Calculated properties

- RhSiTe (space group P21/c), (010) surface, ending in Si over Te: r2SCAN occupied surface-state energy relative to the VBM 0.26 eV, onset of empty surface states below the bulk CB edge 0.15 eV, isotropic surface stress f (tensile positive) -0.2 N/m
- sillimanite-type lithium zinc fluorosulfate, (100) surface plane, O-terminated, with ZnSO2 beneath: r2SCAN occupied surface-state energy relative to the VBM 0.17 eV, onset of empty surface states below the bulk CB edge 0.51 eV, isotropic surface stress f (tensile positive) 0.4 N/m
- Rb2PtS2 (space group Immm), (001) surface, ending in Rb over PtS2: r2SCAN+rVV10 (remark: The ionisation energy lies outside the usual range, so it may be wrong) occupied surface-state energy relative to the VBM 0.13 eV, isotropic surface stress f (tensile positive) 0.4 N/m
- boron trioxide-I, (01-11) surface plane, BO2-terminated, with O beneath: r2SCAN occupied surface-state energy relative to the VBM 0.19 eV, isotropic surface stress f (tensile positive) -0.6 N/m